Calculated properties

Formula; Symmetry; System; Theory; Result; experimental value
tetragonal CaCoAlSi2; I-4m2, no. 119; -; DFT (r2SCAN); lowest Γ-point phonon frequency excluding acoustic modes (imaginary reported as negative) 147.8 cm⁻¹; -
orthorhombic Ge2N2O; Cmc2_1, no. 36; +2% strain along [010], no Poisson relaxation; DFT (r2SCAN); "lowest Γ-point phonon frequency excluding acoustic modes (imaginary reported as negative) 143.8 cm⁻¹; mean high-frequency relative permittivity 3.830; isotropically averaged refractive index n(λ → ∞) 1.957"; Ge2N2O (phase not stated): refractive index 1.8 (film, GeO2 layer nitrided by long ammonia anneal)
CdI2-type VTe2; -; -3% (0001) biaxial strain; rVV10; lowest Γ-point phonon frequency excluding acoustic modes (imaginary reported as negative) 97.34 cm⁻¹; -
tetragonal ZrTiCu; I4mm, no. 107; -; DFT (PBEsol); lowest Γ-point phonon frequency excluding acoustic modes (imaginary reported as negative) 152.6 cm⁻¹; -
Pd4Ni; I4/mmm; -; MACE-MPA-0 (machine-learned potential); lowest Γ-point phonon frequency excluding acoustic modes (imaginary reported as negative) 86.94 cm⁻¹; -
Na3HgF6; R3; -; HSE12s; lowest Γ-point phonon frequency excluding acoustic modes (imaginary reported as negative) -595.6 cm⁻¹; -
Ti2GeAsTe2; P-4m2; on the lattice of Ti2SiAsTe2; HSE06+D3(BJ); lowest Γ-point phonon frequency excluding acoustic modes (imaginary reported as negative) 85.53 cm⁻¹; -
orthorhombic Mg3CdO4; Cmmm, no. 65; -; AM05; lowest Γ-point phonon frequency excluding acoustic modes (imaginary reported as negative) 154.9 cm⁻¹; -
orthorhombic HfVC; Fmmm, no. 69; -; hybrid DFT (HSE06); lowest Γ-point phonon frequency excluding acoustic modes (imaginary reported as negative) 41.81 cm⁻¹; -
orthorhombic Li2GeSSe2; Cmc2_1, no. 36; -; PET-OMat-S (machine-learned potential); lowest Γ-point phonon frequency excluding acoustic modes (imaginary reported as negative) 48.29 cm⁻¹; -
trigonal CrTiSiC3; P3m1, no. 156; -; DFT (r2SCAN); lowest Γ-point phonon frequency excluding acoustic modes (imaginary reported as negative) 87.07 cm⁻¹; -
monoclinic Be3Hg2Se3Te2; Cm, no. 8; -; DFT (r2SCAN); lowest Γ-point phonon frequency excluding acoustic modes (imaginary reported as negative) 12.15 cm⁻¹; -
wolframite-type GaTaO4; P2/c, no. 13; -; B3LYP; lowest Γ-point phonon frequency excluding acoustic modes (imaginary reported as negative) 113.9 cm⁻¹; -
ScZrP2; I41/amd; -; DFT (PBEsol); "lowest Γ-point phonon frequency excluding acoustic modes (imaginary reported as negative) 127.6 cm⁻¹; ρph(300 K) in the ab plane 17.75 uOhm cm; phonon-limited electrical resistivity ρc at 300 K 28.60 uOhm cm; λe-ph 0.384; average distance an electron travels between collisions at 300 K 7.312 nm"; -
tetragonal NaCuAsO4; I-4, no. 82; -; DFT (r2SCAN); lowest Γ-point phonon frequency excluding acoustic modes (imaginary reported as negative) 102.3 cm⁻¹; -
hexagonal V2CPb; P6_3/mmc, no. 194; -; DFT (r2SCAN); lowest Γ-point phonon frequency excluding acoustic modes (imaginary reported as negative) 45.81 cm⁻¹; -
tetragonal AuAlSnS4; I-4, no. 82; -; HISS; lowest Γ-point phonon frequency excluding acoustic modes (imaginary reported as negative) 25.50 cm⁻¹; -
monoclinic Al2Te3; Cc, no. 9; pressure: 1 GPa; DFT (r2SCAN); "lowest Γ-point phonon frequency excluding acoustic modes (imaginary reported as negative) 46.12 cm⁻¹; mean high-frequency relative permittivity 7.312; isotropically averaged refractive index n(λ → ∞) 2.704"; -
tetragonal Li2TlPO4; I-42m, no. 121; -1% strain applied along the [100] axis; PET-MAD-S 1.6 (machine-learned potential); lowest Γ-point phonon frequency excluding acoustic modes (imaginary reported as negative) 42.79 cm⁻¹; -
Cu2SiSeTe2; Cmc21; -; DFT (r2SCAN); "lowest Γ-point phonon frequency excluding acoustic modes (imaginary reported as negative) 43.99 cm⁻¹; mean phonon thermal conductivity κph at a temperature of 300 K 5.420 W/(m K); directionally averaged lattice thermal conductivity at 300 K without isotope scattering 5.514 W/(m K)"; -
tetragonal K2TlInCl8; I-4, no. 82; -; DFT (PBEsol); "lowest Γ-point phonon frequency excluding acoustic modes (imaginary reported as negative) 32.23 cm⁻¹; mean high-frequency relative permittivity 2.957; isotropically averaged refractive index n(λ → ∞) 1.720; linear birefringence (e-ray index minus o-ray index) -0.009"; -
ZrTiTa4Mo6; C2/m; -; EAM (force field); lowest Γ-point phonon frequency excluding acoustic modes (imaginary reported as negative) 83.00 cm⁻¹; -
monoclinic IrBr3; C2/m, no. 12; -; rVV10; lowest Γ-point phonon frequency excluding acoustic modes (imaginary reported as negative) 74.02 cm⁻¹; -
monoclinic InSe; C2/m, no. 12; -1.5% strain applied along the [001] axis; vdW-DF2; lowest Γ-point phonon frequency excluding acoustic modes (imaginary reported as negative) 51.21 cm⁻¹; -